Within revTPSS, phosphorus incorporated on the carbon sublattice in hexagonal Si$_{2}$CGe [P6$_{3}$mc, no. 186] (1 in 8) (remark: doubtful: it includes the strain energy of another functional's geometry) is found to have a ΔE$_{sub}$ of -0.40 eV.
Within SCAN, copper incorporated on the zinc sublattice (site 8 of 8) in trigonal ordered ZnS$_{0.625}$Se$_{0.375}$ [P3m1, no. 156] (12.5% Cu) is found to have a calculated largest E$_{g}$ near the Fermi energy of 1.210 eV and a calculated electronic gap between occupied and empty levels of 0.000 eV.
The (11$\bar{2}$0) facet of trigonal LaYO$_{3}$ (lanthanum yttriate) [P3m1, no. 156] (9.5 Å film) was studied in PBE, where its surface energy γ equals 1.04 J m⁻².
The (010) surface of In2GaAlSb4 [Cm] (4.5 Å film) was studied in PBE, where its CBM depth below vacuum equals 3.79 eV.